Calculated properties

## monoclinic HfO2 (space group P21/c), vanadium (V, which isn't a vacancy) on Hf's site, charge +2, spin 1/2, about C1 symmetry, nucleus: O with 1 V at 1.73 Å and 2 Hf at 2.25 to 2.44 Å, 2.58 Å from the atom with the most spin
HSE06 hybrid DFT results
remark: a lower, rearranged state exists
smallest-magnitude principal value of the ¹⁷O hyperfine tensor: -0.32 MHz
intermediate-magnitude principal value of the ¹⁷O hyperfine tensor: -0.85 MHz
largest-magnitude principal value of the ¹⁷O hyperfine tensor: -15.3 MHz
core contribution to the ¹⁷O Fermi contact term: 4.17 MHz

## α-Al2O3 (space group R-3c), Mg on Al's site next to Mg on Al's site, charge 0, spin 1, about Ci symmetry, nucleus: O with 3 Al at 1.85 to 1.93 Å and 1 Mg at 2.04 Å, 2.55 Å from the atom with the most spin, mean of 2 alike
HSE06 hybrid DFT results
smallest-magnitude principal value of the ¹⁷O hyperfine tensor: 1.03 MHz
intermediate-magnitude principal value of the ¹⁷O hyperfine tensor: 1.16 MHz
largest-magnitude principal value of the ¹⁷O hyperfine tensor: -11.4 MHz
core contribution to the ¹⁷O Fermi contact term: 3.31 MHz

## baddeleyite (zirconium oxide), Mg(Zr)–Hf(Zr) pair, charge -1, spin 1/2, about C1 symmetry, nucleus: O with 1 Mg at 2.18 Å, 1 Zr at 2.20 Å and 1 Hf at 2.23 Å, with the most spin
HSE06 hybrid DFT results
remark: this charge is never the stable one
smallest-magnitude principal value of the ¹⁷O hyperfine tensor: 83.3 MHz
intermediate-magnitude principal value of the ¹⁷O hyperfine tensor: 83.7 MHz
largest-magnitude principal value of the ¹⁷O hyperfine tensor: -300 MHz
core contribution to the ¹⁷O Fermi contact term: 109 MHz

## monoclinic gallia, Sn(Ga)–Ca(Ga) pair, charge +1, spin 1/2, on the Ga site with 6 O at a mean 2.00 Å and the Ga site with 6 O at a mean 2.00 Å, about C1 symmetry, nucleus: O with 3 Ga at 1.86 to 1.95 Å, 2.76 Å from the atom with the most spin
HSE06 hybrid DFT results
smallest-magnitude principal value of the ¹⁷O hyperfine tensor: -0.61 MHz
intermediate-magnitude principal value of the ¹⁷O hyperfine tensor: -0.92 MHz
largest-magnitude principal value of the ¹⁷O hyperfine tensor: -23.6 MHz
core contribution to the ¹⁷O Fermi contact term: 6.09 MHz